First-principles data

Formula & Symmetry & Case & Method & Remark & Energy of formation [eV] \\
\hline
magnesium tin antimonide Mg4SnSb & P4/mmm, tetragonal & Sb_Sn^×, 48-site supercell, all Δμ = 0 relative to the elemental phases & MACE-MPA-0 (machine-learned potential) & - & 0.2 \\
tantalum palladium selenide Ta2PdSe6 & C2/m, monoclinic & Pd_Se^× (site 3 of 3), 27-site supercell, all Δμ = 0 relative to the elemental phases & r²SCAN+rVV10 & - & 1.6 \\
Mo3ReS6Te2 & Pmm2 & neutral Te interstitial, 24-atom cell, from the pure elements & MACE-MPA-0 (machine-learned potential) & doubtful: it includes the strain energy of another functional's geometry & 3.8 \\
zirconium titanium copper silicide ZrTiCu2Si4 & P4mm, tetragonal & Si_Cu^×, 32-site supercell, all Δμ = 0 relative to the elemental phases & MS-B86bl & doubtful: it includes the strain energy of another functional's geometry & 0.0 \\
gold vanadium selenide Au3VSe4 & P-43m, cubic & Vac_V^×, 32-site supercell, all Δμ = 0 relative to the elemental phases & SevenNet-l3i5 (machine-learned potential) & - & 2.8 \\
silver technetium iodide Ag2TcI6 & R-3, rhombohedral & V_Ag^×, 36-site supercell, all Δμ = 0 relative to the elemental phases & MACE-MPA-0 (machine-learned potential) & doubtful: it includes the strain energy of another functional's geometry & 0.4 \\
ordered ZnS0.75Te0.25 & P-4m2, tetragonal & V_S^× (site 2 of 2), 32-site supercell, all Δμ = 0 relative to the elemental phases & GGA-PBEsol & - & 3.8 \\
intermetallic FeCo7 & Fm-3m, cubic & Fe_Co^× (next to 12 Co), in the iron-rich limit, using a cell of 32 atoms & PET-OMat-S (machine-learned potential) & - & 0.0 \\